Task: estimate the TM result for Pt4Ag (C2/m).
Answer: density of states within about 0.4 eV of the Fermi level 1.174 states/eV per atom

Q: What does PBEsol give for MnReAl (I4mm) (remark: doubtful: it relaxed to a cell whose proportions differ from the given one's by over 8%)?
A: The calculated band gap is 0.0 eV.

Q: What does PBEsol give for Va_Zn⁰ in Hg2Zn2OF6 (Fd-3m) (44 atoms per supercell) (remark: doubtful: the moment doesn't fit the electron count, so bands are partly filled on this k-mesh)?
A: The net spin moment of the cell is 1.7 μB and the largest spin moment on one atom is 0.300 μB.

Task: estimate the r²SCAN result for a (100) slab of Y2ScAu (Imm2) (7.1-Å-thick slab).
Answer: density of states within about 0.2 eV of the Fermi level 1.038 states/eV per atom

Q: What does vdW-DF2 give for Nb3Mo4 (R-3) (remark: doubtful: it includes the strain energy of another functional's geometry)?
A: The formation energy is -0.1 eV/atom.

Q: What does LDA give for Rh_Pt (site 1 of 2) in VPt3S8 (P-3m1) (1 of 9 replaced) (remark: doubtful: it includes the strain energy of another functional's geometry)?
A: The substitution energy is -0.5 eV.

Q: What does r2SCAN+rVV10 give for a (10-10) slab of La3RuIn (P6_3/mmc) (13.0-Å-thick slab)?
A: The work function is 3.0 eV.

Q: What does vdW-DF3-opt1 give for Ni3AlZn2Ga (C2/m) (remark: doubtful: it includes the strain energy of another functional's geometry)?
A: The energy of mixing from Ni3Zn3Ga and Ni3Al3Ga in the R-3m structure is 6.788 meV/atom.